Calculated properties

Compound, System, Functional, Shortest Ga–ligand bond distance among the carboxyl O donors [Å], Longest Ga–O(carboxyl) bond length [Å], Shortest Ga–O_w bond distance [Å], Maximum Ga–O(water) bond length [Å]
uncharged aqueous species [Ga(C2H3O2)3(H2O)3], "octahedral, singlet, ligand bound by 3 carboxyl O; ligand, in any protonation state: acetate", B3LYP-D4/C-PCM with no outer waters, 1.967, 1.978, 2.028, 2.037